First-principles data

CsZnFeTe3 (Ama2) by r2SCAN linear response, mean field => mean-field Néel temperature T_N from linear-response theory 1579 K
VRbF4 (P4/mmm, #123) by r2SCAN linear response, mean field => mean-field Néel temperature T_N from linear-response theory 91 K
NiTcO3 (R3c), transition: Néel by r2SCAN+U linear response => mean-field Néel temperature T_N from linear-response theory 509 K, Weiss temperature from linear-response exchange parameters -513 K, magnon bandwidth from linear-response theory 122 meV
NiAc2O4 (I4/mmm, #139) by r2SCAN linear response, mean field => mean-field Néel temperature T_N from linear-response theory 546 K